First-principles data

At the LAK on r2SCAN geometries level, an O atom (bonded to 2 Ga and 1 Zn; 2.45 Å from the defect) at an O vacancy holding one H (charge +1; as H on metal; the missing O was bonded to 2 Ga and 2 Zn; nearest metals Zn at 1.7 Å, Ga at 1.7 Å, Ga at 2.3 Å, Zn at 2.6 Å and Zn at 3.6 Å) in InGaZnO4 in the amorphous phase (remark: such values missed their lab check; a learned potential made the glass) shows a NQCC C_Q for ¹⁷O of 3.63 MHz.

According to r2SCAN meta-GGA, an O atom (bonded to 1 In, 1 Ga and 1 Zn; 1.67 Å from the defect) at interstitial H (charge -1; as a hydroxyl; nearest metals Ga at 2.4 Å, Zn at 2.6 Å, Zn at 2.8 Å, In at 2.9 Å and Ga at 3.0 Å) in amorphous In-Ga-Zn-O (In:Ga:Zn = 4:2:3) (remark: such values missed their lab check; a learned potential made the glass; metals trap two of the electrons, and in HSE06 such forms are almost never as stable as charge +1) has a NQCC C_Q for ¹⁷O of 4.19 MHz and an EFG tensor asymmetry of 0.49.

According to LAK on r2SCAN geometries, an O atom (bonded to 2 In and 1 Zn; 3.77 Å from the defect) at interstitial H (charge +1; as a hydroxyl; nearest metals Zn at 2.3 Å, In at 2.6 Å, In at 2.7 Å, In at 2.9 Å and In at 2.9 Å) in amorphous In-Ga-Zn-O (In:Ga:Zn = 2:1:1) (remark: such values missed their lab check; a learned potential made the glass) has a NQCC C_Q for ¹⁷O of 2.64 MHz.

According to r2SCAN meta-GGA, an O atom (bonded to 2 In, 1 Ga and 1 Zn; 3.67 Å from the defect) at interstitial H (charge -1; as a hydroxyl; nearest metals Ga at 2.3 Å, In at 2.4 Å, In at 2.6 Å, Zn at 2.7 Å and In at 2.9 Å) in amorphous In-Ga-Zn-O (In:Ga:Zn = 2:1:2) (remark: such values missed their lab check; a learned potential made the glass; metals trap two of the electrons, and in HSE06 such forms are almost never as stable as charge +1) has a NQCC C_Q for ¹⁷O of -1.87 MHz and an EFG tensor asymmetry of 0.61.

According to r2SCAN meta-GGA, an O atom (neighbours Zn at 1.85 Å (which has 4 O), Zn at 1.86 Å (4 O), In at 2.02 Å (6 O); 3.45 Å from the defect) at an O vacancy (charge +2; the missing O was bonded to 4 Zn; nearest metals Zn at 2.4 Å, Zn at 2.5 Å, Zn at 2.6 Å, Zn at 2.6 Å and Zn at 3.3 Å) in a-In-Zn-O (cation ratio In:Zn = 1:3) (remark: such values missed their lab check; a learned potential made the glass; includes a lasting rearrangement of the glass) has a NQCC C_Q for ¹⁷O of 4.96 MHz and an EFG tensor asymmetry of 0.45.

At the r2SCAN meta-GGA level, an O atom (bonded to 4 In at 2.11 to 2.23 Å) in In2O3 in the amorphous phase (pristine, quenched model 1) (remark: such values missed their lab check; a learned potential made the glass; the sign means little, as η is near 1) shows a NQCC C_Q for ¹⁷O of -2.09 MHz and an EFG tensor asymmetry of 0.92.

At the HSE06 on r2SCAN geometries level, an O atom (bonded to 2 In and 1 Ga at 1.83 to 2.09 Å) in amorphous In-Ga-Zn-O (In:Ga:Zn = 1:2:1) (pristine, quenched model 1) (remark: such values missed their lab check; a learned potential made the glass) shows a NQCC C_Q for ¹⁷O of 5.50 MHz.

At the LAK on r2SCAN geometries level, an O atom (bonded to 1 Ga and 2 Zn; 3.66 Å from the defect) at interstitial H (charge -1; as a hydroxyl; nearest metals Ga at 2.5 Å, Zn at 2.7 Å, In at 2.8 Å, Ga at 3.4 Å and Zn at 3.6 Å) in amorphous In-Ga-Zn oxide (In:Ga:Zn = 1:1:4) (remark: such values missed their lab check; a learned potential made the glass; metals trap two of the electrons, and in HSE06 such forms are almost never as stable as charge +1; includes a lasting rearrangement of the glass) shows a NQCC C_Q for ¹⁷O of 4.89 MHz.

At the HSE06 on r2SCAN geometries level, an O atom (bonded to 2 Ga and 1 Zn at 1.83 to 2.07 Å) in amorphous In-Ga-Zn-O (In:Ga:Zn = 1:4:1) (pristine, quenched model 1) (remark: such values missed their lab check; a learned potential made the glass) shows a NQCC C_Q for ¹⁷O of 4.91 MHz.

According to HSE06 on r2SCAN geometries, an O atom (bonded to 1 In, 1 Ga and 1 Zn; 3.29 Å from the defect) at an O vacancy (charge 0; the missing O was bonded to 1 In, 1 Ga and 2 Zn; nearest metals In at 1.5 Å, Zn at 2.2 Å, Zn at 2.3 Å, Ga at 2.7 Å and Zn at 3.5 Å) in amorphous In-Ga-Zn oxide (In:Ga:Zn = 1:1:2) (remark: such values missed their lab check; a learned potential made the glass; the sign means little, as η is near 1) has a NQCC C_Q for ¹⁷O of -3.10 MHz.

At the r2SCAN meta-GGA level, an O atom (bonded to 4 In; 2.77 Å from the defect) at interstitial H (charge -1; as H on metal; nearest metals In at 1.7 Å, In at 1.9 Å, In at 2.7 Å, In at 2.8 Å and In at 3.4 Å) in a-In-Zn-O (cation ratio In:Zn = 1:1) (remark: such values missed their lab check; a learned potential made the glass; usually not the lowest form at this charge) shows a NQCC C_Q for ¹⁷O of 2.02 MHz and an EFG tensor asymmetry of 0.52.

At the LAK on r2SCAN geometries level, an O atom (bonded to 2 Ga and 1 Zn; 2.83 Å from the defect) at interstitial H (charge -1; as H on metal; nearest metals Ga at 1.6 Å, Zn at 1.7 Å, Ga at 2.5 Å, Ga at 3.0 Å and In at 3.0 Å) in amorphous In-Ga-Zn-O (In:Ga:Zn = 2:3:1) (remark: such values missed their lab check; a learned potential made the glass; usually not the lowest form at this charge; includes a lasting rearrangement of the glass) shows a NQCC C_Q for ¹⁷O of 5.88 MHz.